DFT results

crystal & case & functional & remark & XPS chemical shift of Zn 2p3/2 from the substrate component [eV] \\
\hline
clean a-InGaZnO4 slab & surface Zn atom (bonded to 3 O, and to O of the adsorbate; 1.7 Å below the adsorbate-free surface's top heavy atom) beside intact adsorbed RuO4, θ = 0.86 nm⁻² & PBEsol ΔSCF on r2SCAN+rVV10 geometries & its lab check passed, but had no case like this; one small patch, and a learned potential made the glass & 0.57 \\
hydroxylated wurtzite ZnO(0001) with a bridging OH density of 5.6 × 10¹⁴ cm⁻² & surface Zn atom (bonded to 5 O; 1.0 Å below the adsorbate-free surface's top heavy atom; one of 2 alike) beside the adsorbed product of the step OH* + aniline → NHPh* + H2O, θ = 0.92 nm⁻² & HSE06 ΔSCF on r2SCAN+rVV10 geometries & the slab has an unscreened polarization field; the slab's own field lowers the top's lines by roughly 0.2 eV against the substrate's; the product may have lower forms & 0.14 \\